DFT results

surface reaction CH2C(CH2)O(ads) + O(ads) → CH2C(CH)O(ads) + OH(ads) on Cu(111)
functional: harmonic transition-state theory on r2SCAN+rVV10//rev-vdW-DF2
remark: the same calculation in rev-vdW-DF2 missed its lab check on barriers
lg(kf/s⁻¹) at 200 °C, site-normalised, unit coverages: 0.8
lg(kf/s⁻¹) at 300 °C, site-normalised, unit coverages: 2.9
lg(kf/s⁻¹) at 400 °C, site-normalised, unit coverages: 4.4
log10 kb (s⁻¹ per site, unit coverages) at 300 °C: 6.3

O loss from RuO(MeC(NMe)2)* on Ru(0001) giving Ru(MeC(NMe)2)* + O*, Me-amd: N,N'-dimethylacetamidinate
functional: harmonic transition-state theory on optB88-vdW//rev-vdW-DF2
remark: the same calculation in rev-vdW-DF2 missed its lab check on barriers
log10 k_fwd (s⁻¹) at 200 °C: 7.3
log10 k_fwd (s⁻¹) at 300 °C: 8.3
log10 k_fwd (s⁻¹) at 400 °C: 9.0
log10 kb (s⁻¹ per site, unit coverages) at 300 °C: 6.0

the reaction NH2* + NH* → NH3* + N* on Hf/N-terminated HfN(100)
functional: harmonic transition-state theory on r2SCAN+rVV10//rev-vdW-DF2
remark: the same calculation in rev-vdW-DF2 missed its lab check on barriers; the program warned about an electronic state
lg(kf/s⁻¹) at 200 °C, site-normalised, unit coverages: -2.9
lg(kf/s⁻¹) at 300 °C, site-normalised, unit coverages: 0.1
lg(kf/s⁻¹) at 400 °C, site-normalised, unit coverages: 2.2

elementary step CHNH* + * → CH* + NH* on Si-terminated TiSi2(111) in the C54 phase
functional: harmonic transition-state theory on rev-vdW-DF2
remark: this method missed its lab check on barriers; the surface itself rearranges
log10 k_fwd (s⁻¹) at 200 °C: 3.2
log10 k_fwd (s⁻¹) at 300 °C: 4.9
log10 k_fwd (s⁻¹) at 400 °C: 6.2
log10 kb (s⁻¹ per site, unit coverages) at 300 °C: 0.7

the reaction CCCHCHCC* + O* → CCCHCCC* + OH* on Mo(321)
functional: harmonic transition-state theory on rev-vdW-DF2
remark: this method missed its lab check on barriers; a much lower path may exist
lg(kf/s⁻¹) at 200 °C, site-normalised, unit coverages: -7.0
lg(kf/s⁻¹) at 300 °C, site-normalised, unit coverages: -3.5
lg(kf/s⁻¹) at 400 °C, site-normalised, unit coverages: -1.0
log10 kb (s⁻¹ per site, unit coverages) at 300 °C: 3.6

the reaction SiH(CH3)2* → SiHCH3* + CH3* on Ni(111)
functional: harmonic transition-state theory on RPBE//rev-vdW-DF2
log10 k_fwd (s⁻¹) at 200 °C: 4.1
log10 k_fwd (s⁻¹) at 300 °C: 5.5
log10 k_fwd (s⁻¹) at 400 °C: 6.5
log10 kb (s⁻¹ per site, unit coverages) at 300 °C: 7.5

decomposition CH3CHCH2* → CH3CCH2* + H* over Al-terminated γ-TiAl(110)
functional: harmonic transition-state theory on rev-vdW-DF2
remark: this method missed its lab check on barriers
log10 k_fwd (s⁻¹) at 200 °C: 7.8
log10 k_fwd (s⁻¹) at 300 °C: 8.3
log10 k_fwd (s⁻¹) at 400 °C: 8.6
log10 kb (s⁻¹ per site, unit coverages) at 300 °C: 5.0
log10 of the reactive sticking coefficient at 300 °C: -4.3

the reaction SiH3Cl* → SiH2Cl* + H* on Si-terminated tetragonal MoSi2(112) precovered with 14.5 F per nm², 1.24 nm² cell
functional: harmonic transition-state theory on r2SCAN+rVV10//rev-vdW-DF2
remark: the same calculation in rev-vdW-DF2 missed its lab check on clean surfaces' barriers; the surface itself rearranges; the layer has a lower arrangement that the search missed; the layer rearranges into a higher form than its reference, and a lower one may exist; may include a further rebuilding of the surface
log10 k_fwd (s⁻¹) at 200 °C: -2.7
log10 k_fwd (s⁻¹) at 300 °C: -0.1
log10 k_fwd (s⁻¹) at 400 °C: 1.7

reaction Ni(CH3CH(CH3)NC(CH3)NC(CH3)CH3)* → Ni* + CH3CH(CH3)NC(CH3)NC(CH3)CH3* on Ni-terminated δ-Ni2Si(100) (axes b < a < c)
functional: harmonic transition-state theory on rev-vdW-DF2
remark: this method missed its lab check on barriers
log10 k_fwd (s⁻¹) at 200 °C: 9.5
log10 k_fwd (s⁻¹) at 300 °C: 10.0
log10 k_fwd (s⁻¹) at 400 °C: 10.3
log10 kb (s⁻¹ per site, unit coverages) at 300 °C: 11.1

elementary step TaI5(ads) + Si(ads) → TaI4(ads) + SiI(ads) on the Si-terminated (10-12) surface of TaSi2
functional: harmonic transition-state theory on r2SCAN+rVV10//rev-vdW-DF2
remark: the same calculation in rev-vdW-DF2 missed its lab check on barriers; a lower path, on which other bonds change too, may exist; the barrier may be far too high, as the path may not begin at the reactant's lowest pose
lg(kf/s⁻¹) at 200 °C, site-normalised, unit coverages: 2.9
lg(kf/s⁻¹) at 300 °C, site-normalised, unit coverages: 4.7
lg(kf/s⁻¹) at 400 °C, site-normalised, unit coverages: 5.9
log10 kb (s⁻¹ per site, unit coverages) at 300 °C: -6.1

reaction Al(C2H5)2* + IrF6* → Al(C2H5)2F* + IrF5* on the Al/Ir-terminated IrAl(110) surface
functional: harmonic transition-state theory on optB88-vdW//rev-vdW-DF2
remark: the same calculation in rev-vdW-DF2 missed its lab check on barriers; the surface itself rearranges
lg(kf/s⁻¹) at 200 °C, site-normalised, unit coverages: 12.4
lg(kf/s⁻¹) at 300 °C, site-normalised, unit coverages: 12.7
lg(kf/s⁻¹) at 400 °C, site-normalised, unit coverages: 13.0

reaction Cu(dmap)2* → Cu(dmap)* + dmap* on Al-terminated θ-CuAl2(001) precovered with 1.1 dmap per nm², 1.83 nm² cell, dmap: 1-dimethylamino-2-propoxide
functional: harmonic transition-state theory on r2SCAN+rVV10//rev-vdW-DF2
remark: the same calculation in rev-vdW-DF2 missed its lab check on clean surfaces' barriers; the surface itself rearranges; may be too fast, as any rise to the separated fragments isn't counted
log10 k_fwd (s⁻¹) at 200 °C: 10.0
log10 k_fwd (s⁻¹) at 300 °C: 10.4
log10 k_fwd (s⁻¹) at 400 °C: 10.7
log10 of the unblocked reaction probability per gas-surface encounter at 300 °C (no blocking by the layer): 0.0

the reaction SiClN(CH3)2* → N(CH3)2* + SiCl* on Si-terminated tetragonal WSi2(112)
functional: harmonic transition-state theory on optB88-vdW//rev-vdW-DF2
remark: the same calculation in rev-vdW-DF2 missed its lab check on barriers
log10 k_fwd (s⁻¹) at 200 °C: 11.6
log10 k_fwd (s⁻¹) at 300 °C: 11.9
log10 k_fwd (s⁻¹) at 400 °C: 12.1
log10 kb (s⁻¹ per site, unit coverages) at 300 °C: 9.7

SiH3I(ads) → SiH3(ads) + I(ads) on Si-terminated Mo3Si(110)
functional: harmonic transition-state theory on RPBE//rev-vdW-DF2
remark: it probably has a faster way to split
log10 k_fwd (s⁻¹) at 200 °C: 11.3
log10 k_fwd (s⁻¹) at 300 °C: 11.5
log10 k_fwd (s⁻¹) at 400 °C: 11.7
log10 kb (s⁻¹ per site, unit coverages) at 300 °C: 10.1
log10 of the reactive sticking coefficient at 300 °C: 0.0

reaction RuO4* → RuO3* + O* on Al-terminated RuAl(100) precovered with 2.8 CH3CH(CH2)CH3 per nm², simulation cell of 1.07 nm² in the surface plane
functional: harmonic transition-state theory on optB88-vdW//rev-vdW-DF2
remark: the same calculation in rev-vdW-DF2 missed its lab check on clean surfaces' barriers; the surface itself rearranges; the layer rearranges into a higher form than its reference, and a lower one may exist; the barrier may be too high, as the path starts above the reactants' lowest state; no saddle, and the path may rise further; may be too fast, as any rise to the separated fragments isn't counted
log10 k_fwd (s⁻¹) at 200 °C: 4.4
log10 k_fwd (s⁻¹) at 300 °C: 6.0
log10 k_fwd (s⁻¹) at 400 °C: 7.1

reaction Ir(acac)2* → Ir(acac)* + acac* on Si-terminated IrSi(011) (axes b < a < c), acac: acetylacetonate
functional: harmonic transition-state theory on r2SCAN+rVV10//rev-vdW-DF2
remark: the same calculation in rev-vdW-DF2 missed its lab check on barriers
log10 k_fwd (s⁻¹) at 200 °C: 6.0
log10 k_fwd (s⁻¹) at 300 °C: 7.2
log10 k_fwd (s⁻¹) at 400 °C: 8.1
log10 kb (s⁻¹ per site, unit coverages) at 300 °C: 4.3

cyclo[CCHCH2CHCHCHCH2CH](ads) + O(ads) → cyclo[CCCH2CHCHCHCH2CH](ads) + OH(ads) on Rh(111)
functional: harmonic transition-state theory on optB88-vdW//rev-vdW-DF2
remark: the same calculation in rev-vdW-DF2 missed its lab check on barriers
lg(kf/s⁻¹) at 200 °C, site-normalised, unit coverages: 0.3
lg(kf/s⁻¹) at 300 °C, site-normalised, unit coverages: 2.6
lg(kf/s⁻¹) at 400 °C, site-normalised, unit coverages: 4.2
log10 kb (s⁻¹ per site, unit coverages) at 300 °C: 3.7

reaction Ti(N(CH3)2)2CpN* → Ti(N(CH3)2)2(Cp)* + N* on N/Ti-terminated TiN(100)
functional: harmonic transition-state theory on RPBE//rev-vdW-DF2
remark: a much lower path may exist; DFT didn't follow the whole path
log10 k_fwd (s⁻¹) at 200 °C: -13.0
log10 k_fwd (s⁻¹) at 300 °C: -8.6
log10 k_fwd (s⁻¹) at 400 °C: -5.4
log10 kb (s⁻¹ per site, unit coverages) at 300 °C: 5.3

reaction CH* → C* + H* on Si-terminated TiSi(210) (axes b < c < a)
functional: harmonic transition-state theory on RPBE//rev-vdW-DF2
log10 k_fwd (s⁻¹) at 200 °C: -2.1
log10 k_fwd (s⁻¹) at 300 °C: 0.6
log10 k_fwd (s⁻¹) at 400 °C: 2.4

the reaction SiHCl* → SiCl* + H* on Si/Ti-terminated Ti5Si3(0001)
functional: harmonic transition-state theory on rev-vdW-DF2
remark: this method missed its lab check on barriers; the program warned about an electronic state; the barrier may be too low, as DFT didn't follow the whole path
log10 k_fwd (s⁻¹) at 200 °C: 5.5
log10 k_fwd (s⁻¹) at 300 °C: 6.8
log10 k_fwd (s⁻¹) at 400 °C: 7.7
log10 kb (s⁻¹ per site, unit coverages) at 300 °C: 1.6

reaction Co(tmeda)Cl2* + SiI3* → Co(tmeda)Cl* + SiClI3* on Si-terminated CoSi2(111), tmeda: tetramethylethylenediamine
functional: harmonic transition-state theory on optB88-vdW//rev-vdW-DF2
remark: the same calculation in rev-vdW-DF2 missed its lab check on barriers; close to its periodic image, so may depend on the cell's size; the path may rise further; the barrier may be far too high, as the path may not begin at the reactant's lowest pose; only an estimate, as no saddle converged
lg(kf/s⁻¹) at 200 °C, site-normalised, unit coverages: -3.3
lg(kf/s⁻¹) at 300 °C, site-normalised, unit coverages: -0.7
lg(kf/s⁻¹) at 400 °C, site-normalised, unit coverages: 1.0
log10 kb (s⁻¹ per site, unit coverages) at 300 °C: 2.4

reaction SiCl* → Cl* + Si* on Ru/Si-terminated CsCl-type RuSi(110)
functional: harmonic transition-state theory on RPBE//rev-vdW-DF2
log10 k_fwd (s⁻¹) at 200 °C: 1.4
log10 k_fwd (s⁻¹) at 300 °C: 3.4
log10 k_fwd (s⁻¹) at 400 °C: 4.7
log10 kb (s⁻¹ per site, unit coverages) at 300 °C: 11.8

elementary step SiCl3OC(CH3)(CHC(CH3)(O))* → SiCl2OC(CH3)(CHC(CH3)(O))* + Cl* over the Ni/Si-terminated NiSi(111) slab
functional: harmonic transition-state theory on optB88-vdW//rev-vdW-DF2
remark: the same calculation in rev-vdW-DF2 missed its lab check on barriers; a lower, chelated state may have been missed; the saddle is mainly another motion than the bond's breaking
log10 k_fwd (s⁻¹) at 200 °C: 1.3
log10 k_fwd (s⁻¹) at 300 °C: 3.2
log10 k_fwd (s⁻¹) at 400 °C: 4.5

the reaction BCl* → B* + Cl* on Ir(111)
functional: harmonic transition-state theory on r2SCAN+rVV10//rev-vdW-DF2
remark: the same calculation in rev-vdW-DF2 missed its lab check on barriers
log10 k_fwd (s⁻¹) at 200 °C: -0.3
log10 k_fwd (s⁻¹) at 300 °C: 1.9
log10 k_fwd (s⁻¹) at 400 °C: 3.5
log10 kb (s⁻¹ per site, unit coverages) at 300 °C: 6.3

elementary step HCHO* → CH2* + O* on the Si-terminated (011) surface of MnP-type RhSi (axes b < a < c)
functional: harmonic transition-state theory on optB88-vdW//rev-vdW-DF2
remark: the same calculation in rev-vdW-DF2 missed its lab check on barriers
log10 k_fwd (s⁻¹) at 200 °C: 1.6
log10 k_fwd (s⁻¹) at 300 °C: 3.7
log10 k_fwd (s⁻¹) at 400 °C: 5.1
log10 kb (s⁻¹ per site, unit coverages) at 300 °C: 5.4
log10 of the reactive sticking coefficient at 300 °C: -0.4

cyclo[CCHCHCHCHCH](ads) + O(ads) → cyclo[CCHCHCCHCH](ads) + OH(ads) on W(110)
functional: harmonic transition-state theory on rev-vdW-DF2
remark: this method missed its lab check on barriers
lg(kf/s⁻¹) at 200 °C, site-normalised, unit coverages: -2.7
lg(kf/s⁻¹) at 300 °C, site-normalised, unit coverages: 0.0
lg(kf/s⁻¹) at 400 °C, site-normalised, unit coverages: 1.9
log10 kb (s⁻¹ per site, unit coverages) at 300 °C: 10.1

N loss from adsorbed MoNBr to give MoBr* and N* on β-Mo2N(001) with Mo/N termination
functional: harmonic transition-state theory on RPBE//rev-vdW-DF2
remark: the surface itself rearranges
log10 k_fwd (s⁻¹) at 200 °C: 4.3
log10 k_fwd (s⁻¹) at 300 °C: 5.8
log10 k_fwd (s⁻¹) at 400 °C: 6.8
log10 kb (s⁻¹ per site, unit coverages) at 300 °C: 9.2

Langmuir–Hinshelwood reaction of NH3* with I* yielding NH2* and HI* on N-terminated epsilon-TaN(10-11)
functional: harmonic transition-state theory on optB88-vdW//rev-vdW-DF2
remark: the same calculation in rev-vdW-DF2 missed its lab check on barriers
lg(kf/s⁻¹) at 200 °C, site-normalised, unit coverages: -10.0
lg(kf/s⁻¹) at 300 °C, site-normalised, unit coverages: -6.1
lg(kf/s⁻¹) at 400 °C, site-normalised, unit coverages: -3.3
log10 kb (s⁻¹ per site, unit coverages) at 300 °C: 4.3

the reaction CCHCHCHC* → CHCHCHC* + C* on Si-terminated ZrSi2(021) (axes c < a < b)
functional: harmonic transition-state theory on rev-vdW-DF2
remark: this method missed its lab check on barriers
log10 k_fwd (s⁻¹) at 200 °C: 3.6
log10 k_fwd (s⁻¹) at 300 °C: 5.2
log10 k_fwd (s⁻¹) at 400 °C: 6.3
log10 kb (s⁻¹ per site, unit coverages) at 300 °C: 0.1

CH3C(O)CHC(CH2)O* → CH2C(O)CHC(CH2)O* + H* on Co(0001)
functional: harmonic transition-state theory on RPBE//rev-vdW-DF2
log10 k_fwd (s⁻¹) at 200 °C: 4.7
log10 k_fwd (s⁻¹) at 300 °C: 6.2
log10 k_fwd (s⁻¹) at 400 °C: 7.2
log10 kb (s⁻¹ per site, unit coverages) at 300 °C: 6.9

the reaction H2O* + Cl* → HCl* + OH* on Co/Si-terminated CoSi(100)
functional: harmonic transition-state theory on r2SCAN+rVV10//rev-vdW-DF2
remark: the same calculation in rev-vdW-DF2 missed its lab check on barriers; only an estimate, as no saddle converged; the slab's lower magnetic state isn't used
lg(kf/s⁻¹) at 200 °C, site-normalised, unit coverages: 7.0
lg(kf/s⁻¹) at 300 °C, site-normalised, unit coverages: 7.9
lg(kf/s⁻¹) at 400 °C, site-normalised, unit coverages: 8.5

I abstraction from adsorbed SiI3OC(CH3)(CHC(CH3)(O)), giving SiI2OC(CH3)(CHC(CH3)(O))* + I*, on Si-terminated NiSi2(111)
functional: harmonic transition-state theory on r2SCAN+rVV10//rev-vdW-DF2
remark: the same calculation in rev-vdW-DF2 missed its lab check on barriers; a lower, chelated state may have been missed
log10 k_fwd (s⁻¹) at 200 °C: 6.2
log10 k_fwd (s⁻¹) at 300 °C: 7.4
log10 k_fwd (s⁻¹) at 400 °C: 8.3